- amorphous oxide with a metal composition of In:Ga:Zn = 2:1:1, O atom (bonded to 4 In; 3.38 Å from the defect) at interstitial H (charge +1; as a hydroxyl; nearest metals Zn at 2.5 Å, In at 2.5 Å, Ga at 2.7 Å, In at 2.7 Å and In at 2.9 Å): r2SCAN meta-GGA (remark: such values missed their lab check; a learned potential made the glass; includes a lasting rearrangement of the glass) ¹⁷O NMR quadrupolar coupling parameter C_Q -2.26 MHz, electric-field-gradient (EFG) asymmetry η 0.60
- amorphous In-Ga-Zn oxide (In:Ga:Zn = 5:1:6), O atom (bonded to 2 In and 1 Ga; 3.75 Å from the defect) at an O vacancy with one H 3.3 Å away (charge -1; as H on metal; the missing O was bonded to 2 In and 2 Zn; the metals nearest to the vacant site are In at 1.6 Å, Zn at 1.8 Å, Zn at 2.0 Å, Zn at 2.3 Å and Zn at 3.6 Å): LAK on r²SCAN geometries (remark: such values missed their lab check; a learned potential made the glass; it may ionize in a larger cell; metals trap two of the electrons, and in HSE06 such forms are almost never as stable as charge +1) ¹⁷O NMR quadrupolar coupling parameter C_Q -5.36 MHz